First-principles data

SiBiTe$_{3}$ in No. 148, freestanding sheet, 2L by LDA → E$_{vac}$ − E$_{VBM}$ 5.12 eV